An In atom (neighbours O at 2.12, 2.17, 2.21, 2.28 and 2.39 Å; H at 1.95 Å; nearest metal Ga at 3.07 Å; 1.95 Å from the defect) at an O vacancy holding two H (charge +1; as two H on metals; the missing O was bonded to 1 In and 3 Zn; nearest metals Zn at 1.8 Å, In at 2.0 Å, Zn at 2.1 Å, Zn at 3.0 Å and Zn at 3.1 Å) in amorphous InGaZnO4 with a low mass density of 4.75 g cm⁻³ was studied in r²SCAN (remark: a learned potential made the glass; the structure isn't a minimum in HSE06; this method's Ga and In couplings were 30 to 70% too small in two measured radicals; the isotropic part lacks core polarization; this form is never the stable one in HSE06), where its isotropic ¹¹⁵In HFCC equals 199 MHz, its principal hyperfine parameter A_ii of ¹¹⁵In (smallest in magnitude) equals 187 MHz, its ¹¹⁵In HFCC (intermediate-magnitude principal component) equals 187 MHz and its largest-magnitude principal value of the ¹¹⁵In hyperfine tensor equals 223 MHz.